First-principles data

cubic Laves phase LaAl2 (Fd-3m) / optB86b-vdW / elastic stiffness c33 144 GPa / elastic stiffness c44 41.6 GPa / elastic stiffness c66 41.6 GPa
mullite-type BiMn2O5 / DFT (PBEsol) / elastic stiffness c33 285 GPa / elastic stiffness c44 83.3 GPa / elastic stiffness c66 70.7 GPa
rock-salt PbSe / r²SCAN+rVV10 / elastic stiffness c33 138 GPa / elastic stiffness c44 17.9 GPa / elastic stiffness c66 17.9 GPa; vs experiment: C44 = 15.9 GPa (rock salt, 298 K)
PrRu4P12 (Im-3) / r²SCAN0 / elastic stiffness c33 346 GPa / elastic stiffness c44 125 GPa / elastic stiffness c66 125 GPa